First-principles data

Task: estimate the HISS result for Si_C near the nitrided SiO₂/4H-SiC(112̄0) interface (interface 2, 2.1 Å deep in SiC (4H polytype), site with Si coordination number 4) (remark: one site in one model; the same calculation in HSE06 missed its lab check).
Answer: +2/+1 CTL referenced to the 4H-SiC VBM 0.25 eV and +1/0 CTL referenced to the 4H-SiC VBM 0.49 eV